{"compound": "tetragonal Co2NdGe2", "space_group": "I4/mmm, no. 139", "system": "wavelength: 633, thickness: 10", "method": "PBEsol, for the best-conducting or the mean polarisation", "remark": "above a zero of ε1 at 1.61 eV that is too damped to count", "Epl of the lowest plasmon mode (best-conducting or average polarization) [eV]": 16.38}
{"compound": "orthorhombic YGe3", "space_group": "Cmcm, no. 63", "system": "wavelength: 633, thickness: 10", "method": "PBEsol, for the best-conducting or the mean polarisation", "Epl of the lowest plasmon mode (best-conducting or average polarization) [eV]": 15.85}